DFT results

1. WS2, neutral S(W) defect in a sheet, 36-atom cell: HSEsol (remark: doubtful) calculated largest gap near EF 0.869 eV
2. Ba4Ti2PtO10 (#64), Nb(Ti) defect, 1 in 4: HSEsol (remark: doubtful) calculated largest gap near EF 1.922 eV
3. willemite-II Si3N4 (I-43d): B3LYP calculated largest gap near EF 6.042 eV, calculated ε(lowest unoccupied) − ε(highest occupied) 6.042 eV; vs measured: Si3N4 (amorphous): band gap 5.0 eV (stoichiometric)
4. thortveitite-type In2Si2O7, neutral v(Si) defect, 33-atom cell: HSE06@PBE (remark: doubtful) calculated largest gap near EF 1.982 eV